Simulation summary

Formula  System  Theory  Remark  ¹⁷O QCC (C_Q) [MHz]  Quadrupolar asymmetry parameter η$_{Q}$
InGaZnO$_{4}$ quenched into the amorphous state at 270 K ps⁻¹  O atom (bonded to 2 In, 1 Ga and 1 Zn; 3.50 Å from the defect) at an O vacancy (charge +2; the missing O was bonded to 3 In and 1 Zn; nearest metals In at 1.8 Å, Zn at 2.2 Å, In at 2.4 Å, In at 2.6 Å and Zn at 3.3 Å)  r2SCAN  such values missed their lab check; a learned potential made the glass; includes a lasting rearrangement of the glass  3.89  0.03